DFT results

| compound | symmetry | system | theory | work of adhesion to Ag(111) by a learned potential, on a structure that it relaxed and DFT didn't [J/m²] | wetting ratio with Ag(111) by a learned potential, on a structure that it relaxed and DFT didn't | energy of the interface with Ag(111) by a learned potential, on a structure that it relaxed and DFT didn't [J/m²] |
|---|---|---|---|---|---|---|
| Ca3TeO6 | P21/c | partner: Ag(111), face: (0 0 1) | a learned potential, on a structure that it relaxed and DFT didn't | 0.56 | 0.23 | 2.27 |